| Formula | Space group | System | Theory | Remark | Result |
|---|---|---|---|---|---|
| GeBi2Sb2Te7 | P3m1 | - | PBEsol | doubtful: it includes the strain energy of another functional's geometry | formation energy -0.2 eV/atom |
| Nb2CN | P4/nmm, no. 129 | uniaxial strain ε = -1.6% along [001] | r²SCAN | - | density of states within about 0.2 eV of the Fermi level 0.404 states/eV per atom; uniaxial stress, positive in tension -10.68 GPa |
| LiNbO3-type TaLiO3 | - | - | LDA | doubtful: the k-points may have missed a band edge, or a crossing of bands | hole mass (harmonic mean over directions) 1.783 m_e |
| Al4PAs2Sb | Aem2, no. 39 | - | PBE | doubtful: it includes the strain energy of another functional's geometry | formation energy -0.4 eV/atom |
| Ca2SSe | P-6m2 | - | PBEsol | - | density 2.723 g/cm³; mean distance to the nearest neighbour 2.807 Å; lattice constant a 4.862 Å; lattice constant c 5.695 Å; mean distance from the Ca site to its 4 nearest neighbours 2.817 Å |
| Na3AgO2 | R-3m, no. 166 | - | AM05 | without LO-TO splitting | highest zone-center phonon frequency 496 cm-1 |
| ordered Ga0.75Al0.25As | Amm2, no. 38 | 4 GPa | PBE | - | mean electron effective mass 0.05 m_e |
| Al2Cu | P-3m1 | +4.5% biaxial strain in the (11-20) plane, other dimensions held | EAM (force field) | doubtful: it relaxed to a cell whose proportions differ from the given one's by over 8% | lowest optical phonon at the zone centre (negative if imaginary) 75.18 cm⁻¹ |
| spinel In2ZnO4 | - | uniaxial strain ε = +2% along [111] | PBE | - | lattice constant a 9.082 Å; density 6.368 g/cm³; mean distance to the nearest neighbour 2.107 Å; shortest distance from O to its first shell of neighbours 2.059 Å; longest distance from O to its first shell of neighbours 2.216 Å; mean transverse strain -0.544 % |
| HfZr2O6 | P-3m1, no. 164 | - | AM05 | - | theoretical smallest direct gap 3.638 eV |
| ordered GaTe0.75Se0.25 | P3m1, no. 156 | +3% [0001] uniaxial strain, lateral dimensions fixed | r2SCAN+D3(BJ) | - | mean electron effective mass 0.17 m_e |
| Ge2BiSbTe5 | P1, no. 1 | - | PBEsol | - | volume 30 Å³/atom |
| B2 TlCa | - | under +1.12% shear between [001] and [110] | PET-OMat-S (machine-learned potential) | without LO-TO splitting | highest zone-center phonon frequency 122 cm-1 |
| MgTaInC | P-6m2 | - | PBEsol | - | theoretical band gap 0.0 eV |
| Co7Ti4Ge3Si3 | R3m, no. 160 | - | LDA | doubtful: it includes the strain energy of another functional's geometry | formation energy -0.7 eV/atom |
| ordered CoGa0.5Al0.5 | P4/mmm, no. 123 | -0.8% biaxial strain parallel to (100) | PBE | - | volume 12 Å³/atom |